Cs2Al2As2S in C2/m (at 8 GPa) was studied in PBEsol (remark: without LO-TO splitting), where its highest optical phonon frequency at Γ equals 500 cm^-1.
Cu2AlGaSe4 in I-4, #82 was studied in PBEsol (remark: without LO-TO splitting), where its highest optical phonon frequency at Γ equals 342 cm^-1.
Ga3AlN2P2 in Cmm2, #35 was studied in r²SCAN (remark: without LO-TO splitting), where its highest optical phonon frequency at Γ equals 554 cm^-1.
Within r²SCAN, MgYSn2 in P4/mmm (+2.25% shear strain between [001] and [110]) (remark: without LO-TO splitting) is found to have a highest optical phonon frequency at Γ of 209 cm^-1.